formula & symmetry & method & frequency of the lowest Γ-point optical mode (negative values denote imaginary frequencies) [1/cm] \\
\hline
HfTi2Au & P4/mmm, tetragonal & hybrid DFT (HSE06) & 69.33 \\
Nb2Ni & I4/mcm, tetragonal & DFT-PBEsol & 93.21 \\